{"compound": "adsorbate-free W (110) facet", "system": "surface W atom (bonded to 2 H and 10 W; level with the adsorbate-free surface's top heavy atom) beside reacted H2Se (split into Se (on W) and 2 × H (on W)), θ = 0.88 nm⁻²", "method": "PBEsol ΔSCF on r²SCAN+rVV10 geometries", "remark": "its lab check passed, but had no case like this; other products may be lower", "W 4f7/2 core-level binding energy (CLBE, Fermi-level reference, aligned to one measured peak) [eV]": 31.27, "W 4f7/2 relative binding energy (substrate line set to zero) [eV]": -0.12}